Hf(C14H18)2 in solid form, crystallizing as discrete molecules in C2221, with Z = 8 for the primitive cell / PBE0-D4//rev-vdW-DF2 (remark: the same calculation in rev-vdW-DF2 missed its lab check on differences between like compounds) / vibrationless sublimation energy Δ_subE at 0 K: 118.9 kJ mol⁻¹ / estimated sublimation enthalpy ΔH_sub at 298 K (static ΔE_sub − 2RT): 114.0 kJ mol⁻¹ / static sublimation energy (D4 dispersion term only): 143.4 kJ mol⁻¹
solid Hf(C9H19O4Si2)2(OSiMe3)2 (C9H19O4Si2 has SMILES C[Si](C)(C)OC(=O)C=C([O-])O[Si](C)(C)C), hypothetical C2/c molecular crystal with 2 formula units in the primitive cell, packing taken from the Zr analog / r²SCAN+rVV10//rev-vdW-DF2 (remark: the same calculation in rev-vdW-DF2 missed its lab check on differences between like compounds) / vibrationless sublimation energy Δ_subE at 0 K: 168.4 kJ mol⁻¹ / enthalpy of sublimation at 298 K: 163.9 kJ mol⁻¹
Fe3(CO)9S2 in solid form, P-1 phase, molecular solid, 2 formula units in each primitive cell / PBE0-D4//rev-vdW-DF2 (remark: the same calculation in rev-vdW-DF2 missed its lab check on differences between like compounds) / vibrationless sublimation energy Δ_subE at 0 K: 107.4 kJ mol⁻¹ / enthalpy of sublimation at 298 K: 102.7 kJ mol⁻¹ / static sublimation energy (D4 dispersion term only): 128.5 kJ mol⁻¹
sublimation 1/2 Ga2(C7H16NO)2(tBu)4(s) → GaC15H34NO(g) (C7H16NO has SMILES CC(C)(C)NCCC[O-]), ordered representation of a disordered molecular crystal, in space group C2/c, primitive cell containing 4 formula units / rev-vdW-DF2 (remark: this method missed its lab check on differences between like compounds; this functional's sublimation energies depend on the pseudopotentials) / vibrationless sublimation energy Δ_subE at 0 K: 122.9 kJ mol⁻¹ / estimated sublimation enthalpy ΔH_sub at 298 K (static ΔE_sub − 2RT): 118.0 kJ mol⁻¹
solid Sc(C12H19N2)3 (C12H19N2 has SMILES CC(C)N=C(C#CC1CC1)[N-]C(C)C), molecular crystal, space group P-1, 2 formula units per primitive cell, hypothetical packing copied from the Ho analogue, an ordered model of a disordered crystal / PBE0-D4//rev-vdW-DF2 (remark: the same calculation in rev-vdW-DF2 missed its lab check on differences between like compounds) / vibrationless sublimation energy Δ_subE at 0 K: 158.7 kJ mol⁻¹ / estimated sublimation enthalpy ΔH_sub at 298 K (static ΔE_sub − 2RT): 153.8 kJ mol⁻¹ / static sublimation energy (D4 dispersion term only): 205.3 kJ mol⁻¹
solid Fe(C8H18N)2 (C8H18N has SMILES CC(C)(C)[N-]C(C)(C)C), molecular crystal, space group P212121, 4 formula units per primitive cell / PBE0-D4//rev-vdW-DF2 (remark: the same calculation in rev-vdW-DF2 missed its lab check on differences between like compounds) / vibrationless sublimation energy Δ_subE at 0 K: 94.6 kJ mol⁻¹ / estimated sublimation enthalpy ΔH_sub at 298 K (static ΔE_sub − 2RT): 89.6 kJ mol⁻¹
sublimation 1/4 Zn4(C5H9O)4(Et)4(s) → ZnC7H14O(g) (C5H9O has SMILES [O-]CC1CCC1), I41/a phase, molecular solid, 2 formula units in each primitive cell / r²SCAN+rVV10//rev-vdW-DF2 (remark: the same calculation in rev-vdW-DF2 missed its lab check on differences between like compounds) / vibrationless sublimation energy Δ_subE at 0 K: 180.7 kJ mol⁻¹ / enthalpy of sublimation at 298 K: 176.1 kJ mol⁻¹
sublimation Zr2(C8H20N2Si)4(s) → Zr2(C8H20N2Si)4(g) (C8H20N2Si has SMILES CC(C)[N-][Si](C)(C)[N-]C(C)C), P21/c phase, molecular solid, 4 formula units in each primitive cell / r²SCAN+rVV10//rev-vdW-DF2 (remark: the same calculation in rev-vdW-DF2 missed its lab check on differences between like compounds) / vibrationless sublimation energy Δ_subE at 0 K: 194.9 kJ mol⁻¹ / estimated sublimation enthalpy ΔH_sub at 298 K (static ΔE_sub − 2RT): 189.9 kJ mol⁻¹
solid Re(C5H4NO)(CO)4 (C5H4NO has SMILES [O-]C=C1C=CC=N1), P21/c phase, molecular solid, 4 formula units in each primitive cell / r²SCAN-D4//rev-vdW-DF2 (remark: the same calculation in rev-vdW-DF2 missed its lab check on differences between like compounds; a free molecule wasn't fully relaxed) / vibrationless sublimation energy Δ_subE at 0 K: 92.4 kJ mol⁻¹ / enthalpy of sublimation at 298 K: 87.4 kJ mol⁻¹ / static sublimation energy (D4 dispersion term only): 58.5 kJ mol⁻¹
solid FeNi2(acac)3(hfac)4, molecular crystal, space group P21, 2 formula units per primitive cell, an ordered model of a disordered crystal / r²SCAN-D4//rev-vdW-DF2 (remark: the same calculation in rev-vdW-DF2 missed its lab check on differences between like compounds) / vibrationless sublimation energy Δ_subE at 0 K: 182.5 kJ mol⁻¹ / estimated sublimation enthalpy ΔH_sub at 298 K (static ΔE_sub − 2RT): 177.5 kJ mol⁻¹ / static sublimation energy (D4 dispersion term only): 121.7 kJ mol⁻¹
solid C20H44Cl2N4Si2 (SMILES CC(C)(C)N1CCN(C(C)(C)C)[Si]1(Cl)[Si]1(Cl)N(C(C)(C)C)CCN1C(C)(C)C), P21/c phase, molecular solid, 4 formula units in each primitive cell / r²SCAN-D4//rev-vdW-DF2 (remark: the same calculation in rev-vdW-DF2 missed its lab check on differences between like compounds) / vibrationless sublimation energy Δ_subE at 0 K: 123.9 kJ mol⁻¹ / estimated sublimation enthalpy ΔH_sub at 298 K (static ΔE_sub − 2RT): 118.9 kJ mol⁻¹ / static sublimation energy (D4 dispersion term only): 89.8 kJ mol⁻¹
the sublimation HgI2(s) → HgI2(g), layered structure, space group I41/amd, 8 formula units per primitive cell / rev-vdW-DF2 (remark: this method missed its lab check on differences between like compounds; this functional's sublimation energies depend on the pseudopotentials) / vibrationless sublimation energy Δ_subE at 0 K: 86.2 kJ mol⁻¹ / enthalpy of sublimation at 298 K: 82.6 kJ mol⁻¹